[r2SCAN+rVV10] CuSn4S8 (F-43m): mass density = 4.64 g cm⁻³, energy above the lowest-energy combination of other phases = 16 meV atom⁻¹, E_coh per atom = 3.77 eV/atom, DOS(E_F) = 0.22 per eV per atom
[r²SCAN] Mg5 Sr1(10-10) slab (P63/mmc, #194): work function Φ = 3.43 eV